Formula, System, Method, Remark, Mean energy of the lowest majority-spin Ce f level in the conduction band (above the valence band edge) [eV], Bottom of the lowest majority-spin Ce f level in the conduction band (above the valence band edge) [eV], Top of the lowest majority-spin Ce f level in the conduction band (above the valence band edge) [eV], Filling of the lowest majority-spin Ce f level in the conduction band [%], Share on Ce of the lowest majority-spin Ce f level in the conduction band [%]
"Ce-substituted β-Ga2O3 (C2/m, Ce on Ga sites, Ce/(Ce+Ga) = 4.17 at.%, 1.6×10²¹ cm⁻³)", "ordered array of neutral impurities, 6 nearest-neighbor O, pure host's r2SCAN lattice, local symmetry C_s, spin-orbit coupling neglected", TASK on r2SCAN geometries, "not checked against measurements; dopant states pin the Fermi level, so the carrier count is an estimate", 4.53, 4.52, 4.57, 83, 97
"Ce-substituted β-Ga2O3 (C2/m, Ce on Ga sites, Ce/(Ce+Ga) = 8.33 at.%, 3.2×10²¹ cm⁻³)", "r2SCAN cell dimensions of the dopant-free crystal, periodic neutral dopants on 6-coordinate sites with O ligands, spin-orbit effects excluded", DFT (r2SCAN), "not checked against measurements; dopant states pin the Fermi level, so the carrier count is an estimate", 3.91, 3.79, 3.92, 88, 97